Calculated properties

[r²SCAN] baddeleyite (zirconium oxide), sulfur-on-oxygen substitution (SO), in its lowest form at each charge (remark: not checked against measurements): lowest principal value of the elastic dipole (positive if it expands the crystal) (charge 0) = -4.4 eV, middle principal value of the elastic dipole (positive if it expands the crystal) (charge 0) = 6.5 eV, highest principal value of the elastic dipole (positive if it expands the crystal) (charge 0) = 21.4 eV
[r²SCAN] (11-21)[1-100] symmetric tilt grain boundary in hcp Ti (remark: r2SCAN puts another bulk phase lower; a lower structure may exist; may depend on the cell's size): radius of the largest interstitial hole, to the nearest nucleus = 2.02 Å
[r²SCAN] wurtzite zinc(II) oxide [P63mc], phosphorus-on-oxygen substitution (PO) (remark: this charge state isn't settled): Bader charge of the P atom (defect charge +5) = 2.49 e, Bader charge of the P atom (defect charge +4) = 2.60 e, Bader charge of the P atom (defect charge 0) = -0.76 e, Bader charge of the P atom (defect charge -1) = -0.99 e
[GGA-PBEsol] non-polar orthorhombic (Pbcn) HfO2 with N on 6.25% of the anion sites and compensating vacancies on 3.12% of the O sites, stress-free, Hf32O58N4 cell (remark: not checked against measurements): shortest edge of the pseudocubic cell = 4.972 Å, middle edge of the pseudocubic cell = 5.189 Å, longest edge of the pseudocubic cell = 5.613 Å